At the LAK level, HfSn2 (space group Cmcm) (remark: doubtful) shows a density of states within about 0.2 eV of the Fermi level of 0.308 states/eV per atom. At the PBEsol level, La3NbO7 (space group Cmcm) (sheared by +1.2% between the [001] and [100] axes) shows a calculated smallest direct gap of 3.033 eV. According to SevenNet-l3i5 (machine-learned potential), IrSnTe (space group P21/c) has a lowest optical phonon at the zone centre (negative if imaginary) of 28.71 cm⁻¹. At the r²SCAN level, Y5Ge2O12 (space group C2/m) (under uniaxial strain of -2.4% in the [100] direction) shows a calculated band gap of 0.00 eV. According to PET-OMAD-S (machine-learned potential), YAg2Ga2 (space group I4/mmm) (on the lattice of YAg2Si2) has a shear modulus (Hill average) of 34.58 GPa, a Young's modulus (Hill average) of 94.64 GPa, an elastic constant C11 of 135.6 GPa, an elastic constant C12 of 104.7 GPa, an elastic constant C13 of 109.6 GPa and an elastic constant C33 of 172.1 GPa. At the PBEsol level, MnIr4CuGa2 (space group P4/mmm) (remark: not the ground state; doubtful) shows a magnetocrystalline anisotropy (positive for an easy axis) of -1.128 meV/atom and a magnetocrystalline anisotropy per volume (positive for an easy axis) of -13.54 MJ/m³. At the r2SCAN-L level, SrCaPd2Cd4Si2 (space group C2) (remark: doubtful: it includes the strain energy of another functional's geometry) shows a formation energy of -0.35 eV per atom. At the r²SCAN level, Sc2GaSb (space group Cmcm) (-3.6% [001] uniaxial strain, lateral dimensions fixed) shows a density of states within about 0.2 eV of the Fermi level of 0.458 states/eV per atom, an energy relative to the unstrained cell of 12.11 meV/atom and a uniaxial stress, positive in tension of -4.631 GPa. According to r²SCAN, germanium carbide (space group P3m1) has a volume of 11.9 Å³ per atom. At the LDA level, Sr6SiGeO2 (space group P4/mmm) shows a formation energy of -1.57 eV per atom. According to MS2, carborundum (space group P-4m2) ((001) plane strained biaxially by +1%) has a density of states within about 0.2 eV of the Fermi level of 0.259 states/eV per atom, an energy relative to the unstrained cell of 1.630 meV/atom and a mean in-plane stress, positive in tension of 2.385 GPa. According to PBEsol, Ga3Al2As2Sb3 (space group I-4m2) has a volume of 26.4 Å³ per atom.